Simulation summary

rev-vdW-DF2 run on BiSbSTe2 (space group Cm) finished: average distance d_avg from Te to the 3 nearest atoms = 3.099 Å
r²SCAN+rVV10 run on S8 Sn6 Te1 (space group Cm, no. 8) finished: average distance d_avg from Te to the 3 nearest atoms = 2.906 Å, average distance d_avg from S to the 3 nearest atoms = 2.679 Å
r²SCAN+D3(BJ) run on NbPtS2TeSe (space group P1) finished: average distance d_avg from Te to the 3 nearest atoms = 2.776 Å
r²SCAN+D3(BJ) run on Bi5 S5 Sb1 Te4 (space group Cm, no. 8) finished: average distance d_avg from Te to the 3 nearest atoms = 3.044 Å, average distance d_avg from S to the 3 nearest atoms = 2.819 Å
HSE06 run on Ag6 Cs1 Rb1 S3 Te1 (space group Cm, no. 8) finished: average distance d_avg from Te to the 3 nearest atoms = 2.652 Å, average distance d_avg from S to the 3 nearest atoms = 2.391 Å
r²SCAN+D3(BJ) run on Nb2 Pt2 S4 Se3 Te1 (space group P1, no. 1) finished: average distance d_avg from Te to the 3 nearest atoms = 2.763 Å
r²SCAN+rVV10 run on Bi3 Ga1 S3 Se2 Te1 (space group Pm, no. 6) finished: average distance d_avg from Te to the 3 nearest atoms = 3.034 Å, average distance d_avg from Se to the 3 nearest atoms = 2.757 Å
r²SCAN+D3(BJ) run on As2 Sb4 Se3 Te1 (space group Cm, no. 8) finished: average distance d_avg from Te to the 3 nearest atoms = 2.994 Å, average distance d_avg from Se to the 3 nearest atoms = 2.791 Å
rev-vdW-DF2 run on V2Mo2S4TeSe3 (space group Pm) finished: average distance d_avg from Te to the 3 nearest atoms = 2.720 Å, average distance d_avg from Se to the 3 nearest atoms = 2.517 Å
r²SCAN+rVV10 run on Nb1 Se1 Te5 Ti2 (space group Cm, no. 8) finished: average distance d_avg from Te to the 3 nearest atoms = 2.780 Å, average distance d_avg from Se to the 3 nearest atoms = 2.561 Å
rev-vdW-DF2 run on Ga4 Ge4 S3 Te1 (space group Pm, no. 6) finished: average distance d_avg from Te to the 3 nearest atoms = 2.657 Å, average distance d_avg from S to the 3 nearest atoms = 2.420 Å
r²SCAN+rVV10 run on Hf1 S3 Te1 W1 (space group Cm, no. 8) finished: average distance d_avg from Te to the 3 nearest atoms = 2.833 Å, average distance d_avg from S to the 3 nearest atoms = 2.471 Å
r²SCAN+D3(BJ) run on ordered Sb2Te0.5Se2.5 (space group Cm, no. 8) finished: average distance d_avg from Te to the 3 nearest atoms = 2.963 Å, average distance d_avg from Se to the 3 nearest atoms = 2.864 Å
r²SCAN+D3(BJ) run on As2 Sb4 Se1 Te3 (space group Cm, no. 8) finished: average distance d_avg from Te to the 3 nearest atoms = 2.995 Å, average distance d_avg from Se to the 3 nearest atoms = 2.785 Å
r²SCAN+D3(BJ) run on S2 Se1 Te1 W2 (space group Imm2, no. 44) finished: average distance d_avg from Te to the 3 nearest atoms = 2.698 Å
HSE06+D3 run on Al5 Ga1 In2 S4 Se3 Te1 (space group Cm, no. 8) finished: average distance d_avg from Te to the 3 nearest atoms = 2.750 Å, average distance d_avg from Se to the 3 nearest atoms = 2.483 Å
PBEsol run on Ge2 Sn1 Te3 (space group P21/m, no. 11) finished: average distance d_avg from Te to the 3 nearest atoms = 2.824 Å